Calculated properties

Compound; Space group; Case; Method; Result
CsRbMgHg2Te4; Ima2; (110) facet; r2SCAN+rVV10; E_surf 0.25 J/m^2
anti-ThCr2Si2-type La2BiO2; -; -; r2SCAN, from the optical spectrum; free-carrier plasma frequency ω_p 4.14 eV
Ca2CdSb2; Cmc21; temperature: 300; r2SCAN+rVV10; "κ_L along the highest-κ direction at 300 K (r2SCAN, BTE) 1.00 W/(m K); κ_L (avg., isotopically pure, 300 K, r2SCAN-BTE) 0.73 W/(m K); four-phonon scattering rate of heat-carrying phonons normalized to their total rate at 300 K (Boltzmann equation, r2SCAN functional) 24.9 %; mean free path above which phonons carry half of the heat at 300 K (Boltzmann transport, r²SCAN) 14.8 nm; lattice thermal conductivity along the a axis at 300 K from the Boltzmann transport equation with r2SCAN 1.00 W/(m K); lattice thermal cond. κ_latt ∥ b (T = 300 K, r2SCAN, Boltzmann eq.) 0.57 W/(m K)"
MgAl2Si2 (magnesium aluminum silicide); P-3m1; spin-orbit: if heavy; r2SCAN with the coupling to phonons; r2SCAN electronic specific heat coefficient γ, including any spin-orbit correction 1.93 mJ/(mol K²)
Tc5BeSi2; I4/mcm; (112) surface; DFT (r2SCAN); electron work function 4.68 eV
TlBi2SbTe2I6; C2; (010) facet; r2SCAN+rVV10; E_surf 0.22 J/m^2
CaGe3Se4; R3; -; B3LYP; calculated band-gap energy 2.41 eV
Rb2CuNbTe4 (rubidium copper niobium telluride); Pca2_1; temperature: 300; Boltzmann equation in r2SCAN; mean relative spectral width of the phonon modes at 300 K from Boltzmann transport theory at the r²SCAN level 9.43 %